gaseous PbH⁺, singlet, cation of: lead monohydride; ωB97X-D3(BJ); stockholder (Hirshfeld) charge on Pb 1.08 e; stockholder (Hirshfeld) charge on H -0.08 e
H3PO4-mediated Si–N bond scission in aqueous solution at a Si(NH2)-NH vertex of the Si4(NH)6 cage (silicon nitride cluster model, H on the other vertices), reactants plus 3 explicit H2O, etchant conc. 1 M, direct non-adduct route; PBE0-D3(BJ)/SMD//B3LYP-D4 (remark: this method missed its lab check; ωB97M-V's Si-N barriers are far below those from measured etch rates); effective activation Gibbs energy at 25 °C (maximum rise above the lowest preceding minimum, reactants included) 23.8 kJ/mol; log10 of the Eyring rate constant per bond (s⁻¹) at 25 °C and 1 M etchant 8.6
TS1 for Si–O bond cleavage in SiF3-OSi(OH)3 (SiO2 cluster model) by aqueous H2F3⁻, 3 further explicit waters, etchant at 1 mol/L, associative path; at this point: Si-F forms; ωB97M-V/SMD//B3LYP-D4; bond order (Wiberg) of the Si–O linkage to the departing fragment 0.78; IAO-derived charge of the silicon center 2.12 e; IAO atomic charge on the departing O atom -1.02 e; Wiberg index for the partially formed Si-F bond 0.10
an adlayer of atomic Al on Ni(111), 0.85 nm² cell; RPBE//rev-vdW-DF2 (remark: not checked against measurements; at best metastable in rev-vdW-DF2; lies above a mixture of thinner and denser layers in rev-vdW-DF2); mean energy of formation per adsorbate from Al(s) at 16.5 per nm² -0.39 eV
TiSi2 (Fddd), dissolved Mo, rich conditions defined by equilibrium with the elemental solids or by vacancy formation energies falling to zero, other intermetallic or compound phases disregarded; DFT (r2SCAN) (remark: this method missed its lab check); Ti-rich equilibrium activation enthalpy of diffusion via V_Ti, with its most stable site as the zero of energy 9.28 eV; equilibrium activation energy Q for diffusion via Ti vacancies in the Si-rich limit, measured from its lowest-energy site 7.69 eV
h-BN-like GaN with 16.7% Sc substitution on the cation sublattice, layers constrained to be planar, +3% biaxial strain relative to the wurtzite phase's (0001) plane, one Ga40Sc8N48 SQS cell; HSE06 on r²SCAN+rVV10 geometries (remark: not checked against measurements); energy above the wurtzite film 311.8 meV per formula unit
Cl_O in amorphous In-Ga-Zn-O (In:Ga:Zn = 4:2:3), charge +1, as a chloride ion, with Cl bonded to In at 2.46 Å, In at 2.74 Å; DFT (r2SCAN) (remark: a learned potential made the glass); highest local vibrational mode frequency of the defect (harmonic, frozen host) 268 cm-1; Bader charge q_Bader of that Cl -0.66 e
CH2OH(ads) → CHOH(ads) + H(ads) on the Ru(10-11) surface; RPBE//rev-vdW-DF2; E_a from the adsorbed reactant 0.35 eV
gas-phase dissociative electron attachment e⁻ + Ir(hfac)(cod) → Ir(cod)⁻ + hfac, cod: 1,5-cyclooctadiene, hfac: hexafluoroacetylacetonato; PBE0-D3(BJ)//ωB97X-D3(BJ) (remark: not checked against measurements); E_th (thermochemical, 0 K) 4.96 eV
amorphous Ta2O5 film surface with an areal OH density of 4.7/nm², reaction [C5H7O2]* + HfCl4 → Cl* + [C5H7O2]HfCl3* at a full inhibitor layer of acetylacetone (enol) (bound by Hacac + OH* → C5H7O2* + H2O; 3.1 per nm²), surface cell area 1.27 nm², p = 10 Pa; transition-state theory on ωB97M-V//r²SCAN+rVV10 (remark: not checked against measurements; from a constrained structure, not a true saddle; in the adsorbed product the ligand only bridges to the surface; one patch of a glass that a learned potential made; the product can fall back, so it assumes a further step that takes 1 s; the slab has a lower form; the top may be a constrained point on the way into the layer; with estimated vibrations); base-10 logarithm of the per-site net rate in s⁻¹ at 150 °C, assuming no competing reactions -8.3; base-10 logarithm of the per-site net rate in s⁻¹ at 250 °C, assuming no competing reactions -6.7; base-10 logarithm of the per-site net rate in s⁻¹ at 350 °C, assuming no competing reactions -5.6
4H-polytype SiC, (0001) surface with bilayer steps, remaining dangling bonds terminated by H, reaction SiH2Cl* + H* → SiH2* + HCl(g) (elimination from an adsorbed fragment; the group's Cl leaves with the other site's H) at an atom of a step's edge and the lower terrace's nearest (C-SiH2Cl and Si-H), A = 2.62 nm² per surface cell; r²SCAN+rVV10 (remark: the reference surface relaxed to a lower form); d(Cl–H) at the TS (bond formed) 1.71 Å; transition-state interatomic distance of the Si–Cl bond broken in the reaction 2.84 Å; transition-state interatomic distance of the Si–H bond broken in the reaction 1.92 Å; ν_i(TS), lower bound 877 cm-1
amorphous SiO2 with 4.1 OH per nm², reaction O-H* + Ru(EtCp)(dmpd) → O-Ru(EtCp)* + Hdmpd (Ru(EtCp)(dmpd) = (2,4-dimethylpentadienyl)(ethylcyclopentadienyl)ruthenium) at a full inhibitor layer of acetic acid (bound by AcOH + OH* → C2H3O2* + H2O; 3.4 per nm²), 1.45 nm² cell, gas at 10 Pa; transition-state theory on HSE06-D3(BJ)//r²SCAN+rVV10 (remark: not checked against measurements; crowded by its periodic images; from a constrained structure, not a true saddle; one patch of a glass that a learned potential made; the slab has a lower form; with estimated vibrations); Arrhenius activation energy E_a with the adsorbed state as initial state, T = 250 °C 1.87 eV; log10 of the first-order rate constant for reaction of the adsorbed species, in s⁻¹, at 250 °C -4.6
gas-phase reaction Al(CH3CH(CH2)CH3)2(CH3) → Al(CH3CH(CH2)CH3)2 + CH3; RPBE//PBE0-D3(BJ) (remark: not checked against measurements); molar reaction enthalpy at 298 K 307.3 kJ/mol
Re atom inserted into amorphous Ti42C17N41, geometry-optimized from the largest cavities, site average; RPBE on r²SCAN geometries (remark: not checked against measurements; a learned potential made the glass); formation energy with μ_Re = E(bulk Re) 1.41 eV
formation of [Mn(HO2)2(H2O2)(OH)(H2O)2] from [Mn(HO2)2(H2O)4]⁺ and HO2⁻ in aqueous solution with loss of H2O, ligand, in any protonation state: peroxide; r²SCAN-D4/SMD//B3LYP-D4 with 12 explicit outer waters (remark: the same calculation in ωB97M-V/SMD missed its lab check; the method's mean absolute error on like measurements is 1.9 log units); log10 of the complex formation constant at 25 °C 4.8
H-terminated Si(111) (one H per top Si atom) with 6.9 H per nm² additionally adsorbed, surface area of 1.15 nm² per cell; r²SCAN+rVV10 (remark: a rebuilt layer, which a real surface needn't reach); mean Bader charge of added H bonded to 1 Si -0.68 e; average H–Si distance for added H with 1 bonded Si neighbours 1.485 Å